First-principles data

Calculations on the reaction Hf(CH3)(Cp)* → Hf(CH3)* + (Cp)* on Si-terminated HfSi(210) (axes b < c < a) with rev-vdW-DF2 (remark: the saddle has no imaginary mode on a rigid slab; the barrier may be too low, as DFT didn't follow the whole path; a much lower path may exist; DFT didn't follow the whole path) yield a transition-state Hf–C bond length for the bond being broken of 3.49 Å, a net adsorbate charge at the transition state from Bader analysis of -0.19 e and an E_ZPE(TS) − E_ZPE(IS) of -0.01 eV.